Calculated properties

| formula | space group | system | theory | result |
|---|---|---|---|---|
| rhombohedral NiIrGe<sub>2</sub>Si<sub>2</sub> | R-3m | arsenic-for-germanium substitution, 1 in 8 | r2SCAN meta-GGA | unit-cell parameter a 3.988 Å; c-axis length 19.94 Å; average bond length at the dopant site (4 nearest neighbors) 2.482 Å; change in cell volume per atom 0.312 % |
| monoclinic Al<sub>7</sub>Ag<sub>5</sub> | Pm | - | r2SCAN meta-GGA | unit-cell parameter a 6.155 Å; lattice parameter b 3.895 Å; c-axis length 8.788 Å |
| rhombohedral BiSc<sub>2</sub>LiO<sub>6</sub> | R3 | - | HSE06 hybrid DFT | unit-cell parameter a 5.360 Å; c-axis length 14.56 Å |
| trigonal Ir<sub>2</sub>RuSi<sub>2</sub> | P-3m1 | gold-for-iridium substitution, 1 in 12 | r2SCAN meta-GGA | unit-cell parameter a 3.972 Å; c-axis length 5.158 Å; average bond length at the dopant site (11 nearest neighbors) 2.726 Å; change in cell volume per atom 0.761 % |